Calculated properties

compound; space group; system; theory; remark; result
cubic AlSc; Pm-3m, No. 221; scandium antisite on the aluminum site; RPBE + dilute-defect thermodynamics; "not checked against measurements; it's magnetic in only some functionals"; effective E_f of the defect in stoichiometric material at low T 0.57 eV
bare Ru(0001); -; band of the antisymmetric C-H stretch of CH3 bonded to O (2 modes per cell) at the reacting site before the step OMe* + H* → MeOH (earlier: MeOH dissociates at a bond to H), 1.0 nm² cell; r²SCAN+rVV10; such values missed their lab check in r2SCAN+rVV10; "mean harmonic wavenumber weighted by IR intensity 3094 cm⁻¹; Morse-corrected vibrational frequency 2963 cm⁻¹; harmonic wavenumber ν̃ of the deuterated analogue (D instead of H) 2297 cm⁻¹"
4H-SiC; -; germanium interstitial migration, path: the lowest for long-range travel within one plane, charge 0; DFT (r2SCAN); "a rival form or path lies close; not checked against measurements"; "lowest principal value of the elastic dipole difference, saddle point minus orientation-averaged ground state (positive = expansive) -21.0 eV; intermediate principal value of the saddle-point elastic dipole tensor relative to the orientation-averaged ground state (positive = expansive) -0.8 eV; maximum eigenvalue of the elastic dipole difference P_saddle − ⟨Pgs⟩, with ⟨ ⟩ the average over orientations (positive = expansive) 5.7 eV"
rutile TiO2; -; phosphorus in an interstitial position, in the growth that favours it most, with chemical potentials relative to the elements of 0 eV for P; r²SCAN with HSE06 band edges + a polaron self-interaction correction; "a lower state may be missing; not checked against measurements"; defect formation energy at the valence band maximum (q = +4) -10.20 eV
P63mc ZnO containing 2.6×10²¹ cm⁻³ of I_O substitutional defects (6.25% of O sites); -; periodic array of neutral dopants, at the undoped r2SCAN lattice, no spin-orbit coupling; TASK on r²SCAN geometries; the same calculation in HSE06 missed its lab check; "computed change in Eg on adding as many electrons to the undoped host in jellium -0.145 eV; blue shift of the absorption edge of the undoped host at the same electron concentration in jellium 1.833 eV; electron optical mass in the jellium-doped pure host at equal carrier density 0.556 m_0; unscreened plasma energy Ep of the undoped host with an equal conduction-electron density on a uniform positive background 2.56 eV"
the gas-phase dissociative electron attachment e⁻ + GeH(NMe2)2 → Ge(NMe2)2⁻ + H; -; -; PBE0-D3(BJ)//ωB97X-D3(BJ); not checked against measurements; thermochemical threshold at 0 K 1.23 eV
Mg adatom on free-standing bicrystalline graphene with a pentagon-heptagon tilt boundary, θ = 21.8°; -; where it lands; r²SCAN+rVV10; the spin state depends on the k-mesh; "Hirshfeld atomic spin moment, Mg 0.83 μB; total magnetisation 1.72 μB"
amorphous In2O3; -; "In atom (with a share of the trapped electrons; neighbours O at 2.09, 2.20 and 2.27 Å; nearest metal In at 3.09 Å; 1.62 Å from the defect) at an O vacancy (charge 0; the missing O was bonded to 4 In; nearest metals In at 1.6 Å, In at 2.1 Å, In at 2.1 Å and In at 2.7 Å)"; r²SCAN ΔSCF; "not checked against measurements; a learned potential made the glass; it may ionize in a larger cell"; indium 3d core-level binding energy minus its mean value in the film without defects -0.34 eV
a-HfO2; -; one Ne atom, at one cell's bottleneck, centred 1.56 Å from the nearest atom of the undisturbed glass, closest contact Ne to O 2.21 Å, at the transition state; r²SCAN+rVV10; "a learned potential made the glass; bonds of the glass change; the gas only turns or shifts at the saddle"; "maximum guest harmonic frequency in the frozen-host approximation 400 cm⁻¹; harmonic wavenumber ν̃ of the 2nd highest guest mode in a rigid glass matrix 300 cm⁻¹"
ZnO (wurtzite, P6_3mc); -; (0001) film at -1% biaxial strain, uniform polarization reversal through the layered hexagonal structure; DFT (LDA); "the same calculation in r2SCAN+rVV10 missed its lab check; real films switch at far lower fields"; "intrinsic switching field from the maximum slope of the energy path, forward 36.9 MV/cm; Ec,int from the path's maximum slope, backward direction 36.9 MV/cm"
vacancy-compensated ZrO2:Sr (space group Pca21, 6.25 at.% Sr on a cation basis, 3.12% of O sites empty, dopants filling neighboring cation planes ⊥ c in turn); -; stress-free, Zr30Sr2O62 cell, uniform polarization reversal with oxygen crossing the cation planes, through Pbcm; DFT-PBEsol; not checked against measurements; "activation barrier for ferroelectric switching 132.2 meV per formula unit; E_reversed − E_initial (dopants fixed in place) -0.1 meV per formula unit; half of the polarisation reversal 2P_s along the c-axis 60.6 μC cm⁻²"
4-layer MoSe2 slab with the stacking sequence AbA BcB CbC AcA; -; sites lettered from the bottom, anions in capitals; HSE06-D3(BJ) on r²SCAN+rVV10 geometries; not checked against measurements; "electrostatic potential of the top vacuum region relative to the bottom one 0.0 mV; vertical electric polarisation P_2D (upwards taken as positive) 0.000 pC/m"
rutile TiO2 with 1 Ti replaced by Nd and 1 interstitial hydrogen in a supercell of 8 formula units; -; lowest arrangement found, stress-free, space group P1, the ideal rutile cell's axes a ≤ b, single domain at 0 K and fixed strain; DFT (LDA); "the same calculation in r2SCAN+rVV10 missed its lab check; the rutile cell is partly reconstructed; the cell is polar, so this may be a frozen ferroelectric's response; undoped rutile TiO2 comes out much too soft"; "large-signal permittivity along c over ±1 MV/cm 59.6; induced polarization at 1 MV/cm in the stiffer direction along the c axis 5.12 μC cm⁻²; electrostatic energy density stored under a c-axis field of 1 MV/cm in the stiffer sense 2.54 J/cm³; induced polarization P_ind at E = 1 MV/cm (along c, softer polarity) 5.25 μC cm⁻²; volumetric energy density stored on charging to 1 MV/cm along c with the softer bias polarity 2.62 J/cm³"
gas-phase reaction PdCp2 → PdCp + Cp; -; -; a collision-limit estimate on ωB97M-V//PBE0-D3(BJ); "not checked against measurements; unsure, as CCSD(T) disagrees; a ground state's spin is unsure; a structure keeps a stray imaginary mode"; "log10 of an upper bound on the high-pressure rate constant in s⁻¹ at 200 °C -5.7; log10 of an upper bound on the high-pressure rate constant in s⁻¹ at 300 °C -1.2; log10 of an upper bound on the high-pressure rate constant in s⁻¹ at 400 °C 1.9"
hexagonal close-packed Ti; -; diffusion of the Cu_Ti-v_Ti complex, path: the lowest for long-range travel within one plane; DFT (r2SCAN); "a rival form or path lies close; the same calculation in PBEsol missed its lab check"; "lowest principal value of the elastic dipole difference, saddle point minus orientation-averaged ground state (positive = expansive) -3.1 eV; intermediate principal value of the saddle-point elastic dipole tensor relative to the orientation-averaged ground state (positive = expansive) -1.0 eV; maximum eigenvalue of the elastic dipole difference P_saddle − ⟨Pgs⟩, with ⟨ ⟩ the average over orientations (positive = expansive) 6.1 eV"
a-Si3N4; -; reaction Si-N + NH3 → Si-NH2 + H-N of one molecule with one Si-N bond, at one 1.74 Å bond picked as typical, with the attacked Si bonded to 4 N, and the leaving N to 3 Si at angles of 118° and 124° to the bond; r²SCAN on r²SCAN+rVV10 geometries; "the same calculation in r2SCAN+rVV10 missed its lab check on reaction energies; a learned potential made the glass; other bonds change too; the attacked bond doesn't fully break"; net reaction energy E_rxn (reference: molecule in vacuum and empty glass matrix, negative values favorable) 2.80 eV
NH2(ads) on tetragonal WSi2(112), Si termination; -; 1.24 nm² cell; optB88-vdW//rev-vdW-DF2; "not checked against measurements; the surface itself rearranges"; "ΔEf per adsorbate at 4.8 nm^-2 vs. NH3(g) and H2(g), mean -0.99 eV; ΔEf per adsorbate at 6.4 nm^-2 vs. NH3(g) and H2(g), mean -0.95 eV; ΔEf per adsorbate at 7.2 nm^-2 vs. NH3(g) and H2(g), mean -0.90 eV; ΔEf per adsorbate at 9.6 nm^-2 vs. NH3(g) and H2(g), mean -0.79 eV; ΔEf per adsorbate at 11.3 nm^-2 vs. NH3(g) and H2(g), mean -0.71 eV; ΔEf per adsorbate at 12.9 nm^-2 vs. NH3(g) and H2(g), mean -0.61 eV"
gas-phase reaction MoCpEt(CO)3 + SiH4 → MoCpH(CO)3 + SiH3Et; -; -; ωB97M(2)//PBE0-D3(BJ); "not checked against measurements; oxidative addition wasn't searched"; single-step enthalpy barrier at 298 K from separated reactants 279.3 kJ mol⁻¹
amorphous 2:3:1 indium-gallium-zinc oxide; -; O atom (bonded to 3 Ga at 1.84 to 1.95 Å), defect-free, quenched sample 2; HSE06 on r²SCAN geometries; "such values missed their lab check; a learned potential made the glass"; ¹⁷O NMR quadrupolar coupling parameter C_Q 6.28 MHz
amorphous Ga2O3; -; "Ga atom (neighbours O at 1.94, 1.96, 1.97, 2.02 and 2.24 Å; H at 1.65 Å; nearest metal Ga at 2.94 Å; 1.65 Å from the defect) at an O vacancy holding one H (charge 0; as H on metal; the missing O was bonded to 3 Ga; nearest metals Ga at 1.7 Å, Ga at 1.8 Å, Ga at 1.9 Å, Ga at 3.3 Å and Ga at 3.3 Å)"; HSE06 on r²SCAN geometries; "not checked against measurements; a learned potential made the glass; this method's Ga and In couplings were 30 to 70% too small in two measured radicals; the isotropic part lacks core polarization; this form is never the stable one in HSE06"; "isotropic component of the ⁶⁹Ga hyperfine coupling tensor 561 MHz; smallest-magnitude principal value of the ⁶⁹Ga hyperfine tensor 542 MHz; intermediate-magnitude principal value of the ⁶⁹Ga hyperfine tensor 542 MHz; principal ⁶⁹Ga hyperfine coupling constant of largest magnitude 599 MHz"
hydroxylated α-Al2O3(0001) (15.3 bridging OH per nm²) with adsorbed BH3; -; coverage 0.73 per nm², intact; RPBE-D3//r²SCAN+rVV10; not checked against measurements; adsorption energy with respect to 1/2 B2H6(g) -0.56 eV
hydrogenated a-SiCN containing 21 atom % H (Si46N32C26H28 supercell); -; reaction Si-H + HF → Si-F + H2 of one molecule with one Si-H bond, at one 1.48 Å bond picked for a low product, with the attacked Si bonded to 1 H and 3 N, and the leaving H to 1 Si, in the product; r²SCAN+rVV10; the glass is a bond-switching model; distance from the molecule-derived F to the attacked Si site 1.61 Å
SiF3N(CH3)2* → N(CH3)2* + SiF3* on Si-terminated tetragonal MoSi2(112); -; -; harmonic transition-state theory on RPBE//rev-vdW-DF2; -; "log10 of the reverse rate constant in s⁻¹ at 300 °C, per site at unit coverages -5.2; log10 of the reaction probability per incident gas molecule at 300 °C -15.2"
gas-phase dissociation Se(NEtMe)(OH)⁺ → Se(OH) + NEtMe⁺ (rearranged); -; -; ωB97M-V//ωB97X-D3(BJ); "not checked against measurements; the ion is at best metastable"; ΔE_diss(0 K) -0.29 eV
hexagonal La2O3; P-3m1, No. 164; lithium in an interstitial position; r²SCAN with HSE06 band edges; "a lower state may be missing; a further charge may be stable"; "highest stable charge state 1 e; lowest stable charge state 0.00 e"
α-cristobalite SiO2(101) slab bearing 4.9 single silanols (≡Si-OH) per square nanometer of surface; -; band of the O-H stretch of OH bonded to Si (2 modes per cell) at the reacting site before the step Hf-O-H* + HfCl4 → Hf-O-HfCl3* + HCl (earlier: HfCl4 binds at O-H and loses Cl as HCl, then H2O replaces the grafted group's Cl with OH, releasing HCl (three times)), 1.6 nm² cell; DFT-PBEsol; -; average length of the stretching bonds 0.976 Å
RhH(PF3) adsorbed on Si-terminated MnP-type RhSi(011) (axes b < a < c); -; -; rev-vdW-DF2; this method missed its lab check; E_f (vs. Rh(s), HF(g), PH3(g), H2(g)) -3.03 eV
HfO2 with the monoclinic P21/c structure, Sr acceptors on 3.12% of the cation sublattice, O-site vacancies (1.56%) providing charge compensation; -; clamped to the polar phase's (111) plane at -2% biaxial strain, in its own lowest orientation, one quasi-random Hf31SrO63 cell; r²SCAN+rVV10; "not checked against measurements; the monoclinic phase is strongly distorted"; ΔE relative to the polar Pca2_1 film 23.0 meV per formula unit
the gas-phase reaction MoOCl4 + H2 → Mo(O)HCl3 + HCl; -; -; PBE0-D3(BJ); -; "absolute wavenumber of the transition state's imaginary normal mode 255 cm⁻¹; length of the cleaving H-H bond at the saddle point 0.939 Å; r‡(Mo···Cl), breaking 2.608 Å; forming Cl-H bond length in the transition state 1.569 Å; forming Mo-H bond length in the transition state 1.813 Å"
gaseous FeCp(CO)2; -; name: dicarbonyl(cyclopentadienyl)iron; B2GP-PLYP-D3(BJ)//ωB97X-D3(BJ); "not checked against measurements; the double hybrid and the other functionals disagree; spin-contaminated"; "vertical EA 2.23 eV; adiabatic electron affinity (EA_a) 2.73 eV; anion vertical detachment energy 2.90 eV"
cubic GaP; F-43m, No. 216; in tension along [111], other stresses relaxed; DFT (r2SCAN); -; "E_strain at tensile strain ε = 15% 189.5 meV/atom; E_strain at tensile strain ε = 17.5% 239.3 meV/atom"
orthorhombic TiSi2; Fddd, No. 70; freestanding 0.62-nm-thick (010)-oriented thin film, with a the shortest axis and c the longest, 9 atomic layers, both faces Si-terminated and cut 0.72 Å above the next Ti layer, with 4.9 Cl atoms/nm² adsorbed in an ordered layer on the top face, 300 K, current along [10-1]; RPBE on rescaled r²SCAN geometries; not checked against measurements; "ballistic Landauer conductance per unit width at μ − EF = -0.2 eV 3.12 G₀/nm; ballistic Landauer conductance per unit width at μ − EF = -0.1 eV 2.82 G₀/nm; ballistic Landauer conductance per unit width at μ − EF = +0.1 eV 3.03 G₀/nm; ballistic Landauer conductance per unit width at μ − EF = +0.2 eV 3.67 G₀/nm"